First-principles data

With LDA, we obtain for perovskite SrTiO3 with 3 La for Sr and 3 Al for Ti in 8 formula units (one quasi-random cell, stress-free, space group P1, pseudocubic axes a ≤ b ≤ c) (remark: the same calculation in r2SCAN+rVV10 missed its lab check; omits the quantum motion that keeps real SrTiO3 non-polar) a soft-mode share of the b-axis lattice permittivity of 0.14.